| compound | symmetry | functional | remark | mean Fermi velocity [10⁵ m/s] |
|---|---|---|---|---|
| PbZnTe2 | Amm2 | rev-vdW-DF2 | doubtful | 4.860 |